tetragonal Ba₂LaCu₂TaO₉ (#123) by r²SCAN → net moment 0.0 μB/atom
hexagonal Zr₆AuBi₂ (#189) by r2SCAN+rVV10 → net moment 0.0 μB/atom
monoclinic LiSrLaMg₃N₄ (#12) by r²SCAN → net moment 0.0 μB/atom
triclinic Hf₂Ta₄Rh₇Sb₆As (#1) by r²SCAN → net moment 0.0 μB/atom
triclinic Tl₃₁Bi(P₂O₇)₈ (#1) by r²SCAN → net moment 0.0 μB/atom
hexagonal CsPt₂Cd₃ (#191) by r²SCAN → net moment 0.0 μB/atom
monoclinic MnIn₂₃As₇TeSe₂₄ (#8) by r2SCAN+rVV10 (remark: the magnetic order is undecided) → net moment 0.1 μB/atom
2H-tungsten telluride by r2SCAN+rVV10 → net moment 0.0 μB/atom
orthorhombic Ba₁₀Ga₄O (#23) by r2SCAN+rVV10 → net moment 0.1 μB/atom
monoclinic Ag₄AuRu₃(SO₄)₈ (#12) by r²SCAN (remark: the magnetic order is undecided) → net moment 0.1 μB/atom
orthorhombic Cs₂AgVTe₄ (#70) by r2SCAN+rVV10 → net moment 0.0 μB/atom
Sr2LaVO3N2 (P21/c) by r²SCAN → net moment 0.0 μB/atom